{"formula": "Si(110), with one F on each top Si atom", "case": "etch step (*Si)(*SiF)2SiF + H2O(g) + H2O(g) → (*Si)(*SiF)2Si(OH) + HF(g) + H2O(g) (H2O replacing F, with a second H2O as the proton's relay), 1.25 nm² cell", "xc": "transition-state theory on HSE06-D3(BJ)//r2SCAN+rVV10 with a CCSD(T) cluster correction", "remark": "r2SCAN+rVV10 missed its lab check on barriers; a higher saddle may lie on the way; the products lie above the transition state", "log10 of the rate constant of crossing the barrier in s⁻¹ (from the adsorbed state, 25 °C)": -3.8, "log10 of the rate constant of crossing the barrier in s⁻¹ (from the adsorbed state, 250 °C)": 2.9, "log10 of the rate constant of crossing the barrier in s⁻¹ (from the adsorbed state, 600 °C)": 6.4}
{"formula": "hydrogen-covered Si(001)-(2×1) surface, apart from the reaction site, with one germanium atom in the nearest equivalent top-layer site that has no bond to the reaction site", "case": "reaction Cl* + H* → HCl(g) (recombinative desorption) at neighbouring atoms of two dimers in one row (Si-Cl and Si-H), 2.36 nm² cell", "xc": "transition-state theory on HSE06-D3(BJ)//r2SCAN+rVV10 with a CCSD(T) cluster correction", "remark": "r2SCAN+rVV10 missed its lab check on barriers; a lower path may exist; the saddle may be that of another motion", "log10 of the rate constant of crossing the barrier in s⁻¹ (400 °C)": -9.5, "log10 of the rate constant of crossing the barrier in s⁻¹ (600 °C)": -3.9, "log10 of the rate constant of crossing the barrier in s⁻¹ (800 °C)": -0.4, "log10 of the rate constant of crossing the barrier in s⁻¹ (1000 °C)": 2.0}
{"formula": "amorphous SiO2 surface bearing 4.1 OH groups per nm²", "case": "reaction O-H* + SiMe3(NEt2) → O-SiMe2(NEt2)* + CH4 (first ligand exchange), 1.45 nm² cell", "xc": "transition-state theory on ωB97M-V//r2SCAN+rVV10", "remark": "r2SCAN+rVV10 missed its lab check on barriers; one patch of a glass that a learned potential made", "log10 of the rate constant of crossing the barrier in s⁻¹ (from the adsorbed state, 100 °C)": -8.0, "log10 of the rate constant of crossing the barrier in s⁻¹ (from the adsorbed state, 200 °C)": -3.7, "log10 of the rate constant of crossing the barrier in s⁻¹ (from the adsorbed state, 300 °C)": -0.8, "log10 of the rate constant of crossing the barrier in s⁻¹ (from the adsorbed state, 400 °C)": 1.2}